SnTe2 (space group P21/c)
functional: r2SCAN+D3(BJ)
enthalpy of formation: -0.1 eV per atom

Co$_{5}$Ru$_{4}$ intermetallic (space group I4/mmm, #139)
functional: PET-OMat-S (machine-learned potential)
Hill-averaged shear modulus G$_{H}$: 133.0 GPa
Hill-averaged Young's modulus: 319.9 GPa
c$_{11}$: 416.0 GPa
c$_{12}$: 23.85 GPa
c$_{13}$: 116.0 GPa
c$_{33}$: 276.1 GPa

nickel silicide Ni$_{5}$Si (space group P$\bar{6}$2m, #189)
functional: MVS
N(E) within ~0.2 eV of E$_{F}$: 1.188 states/eV per atom

CoAgAl intermetallic (space group P3m1, #156)
functional: PET-OMat-S (machine-learned potential)
wavenumber of the lowest-lying optical phonon at the Brillouin zone centre (negative if imaginary): 50.65 1/cm

V$_{5}$MnFe$_{4}$ intermetallic (space group P4/mmm, #123)
functional: r²SCAN
remark: doubtful
N(E) within ~0.2 eV of E$_{F}$: 0.673 states/eV per atom
spin polarization ratio near the Fermi energy: 31.03 %
largest atomic spin magnetic moment: 2.473 μB

In4Ga2AlP7 (space group R3m), -0.5% uniaxial strain along [1-100]
functional: r²SCAN
conduction-band effective mass: 0.13 m₀

α-sodium monouranate, +1.5% shear strain between [010] and [100]
functional: r2SCAN+D4
remark: doubtful
conduction-band effective mass: 9.25 m₀

ZrNbCu$_{2}$Sn$_{4}$ intermetallic (space group Cm, #8), at 4 GPa
functional: HSE06
computed band gap E$_{g}$: 0.0 eV

BaIn6Pb2 (space group P4/mmm)
functional: AM05
remark: doubtful: it includes the strain energy of another functional's geometry
enthalpy of formation: -0.1 eV per atom

lead iron niobium oxide Pb$_{2}$FeNbO$_{6}$ (space group Fm$\bar{3}$m, #225)
functional: MS0
remark: not the ground state
N(E) within ~0.2 eV of E$_{F}$: 0.406 states/eV per atom
spin polarization ratio near the Fermi energy: -100 %
largest atomic spin magnetic moment: 0.839 μB
experimental value: PbFe0.5Nb0.5O3 (alloy, rhombohedral perovskite, R3): ordered moment = 0.8 μB (polycrystal, for Fe, 77 K, neutron diffraction)

Rh$_{2}$CoAgAl$_{4}$ intermetallic (space group R$\bar{3}$m, #166)
functional: HSE06
enthalpy of formation: -0.7 eV per atom

La1 O8 Ru1 Sr3 Zn1 (space group Amm2, #38), +0.8% biaxial strain in the (100) plane
functional: MACE-MPA-0+D3(BJ) (machine-learned potential)
strain energy: 1.060 meV per atom
avg. in-plane stress (+ = tension): 1.496 GPa

Cd1 Pb1 S1 Te1 (space group R3m, #160)
functional: r²SCAN
V/N: 35 Å³/atom

F2 O6 Pt1 Se2 (space group P$\bar{3}$, #147)
functional: HSE06
computed band gap E$_{g}$: 0.0 eV

Cd3Zn5Se4Te4 (space group R3m), -2.25% uniaxial strain along [0001]
functional: r²SCAN
strain energy: 3.645 meV per atom
applied uniaxial stress (σ > 0 for tension): -1.760 GPa

Co2 Cu1 Ir2 Pt1 Si6 (space group Pm, #6)
functional: r²SCAN
mean distance d$_{avg}$ of the 8 nearest atoms from the Ir site: 2.527 Å